Q: What does r2SCAN+rVV10 give for hexagonal CeI₂F (P6₃/mmc)?
A: The electron effective mass in the ab plane is 29 m_0.

Q: What does r²SCAN give for tetragonal Pd₂Pt₆Al (P4₂/mnm)?
A: The ε″ (interband, 0.5 eV) is 142, the ε″ (interband, 0.75 eV) is 78, the ε″ (interband, 1 eV) is 48, the ε″ (interband, 1.25 eV) is 38, the ε″ (interband, 1.5 eV) is 29 and the ε″ (interband, 2 eV) is 20.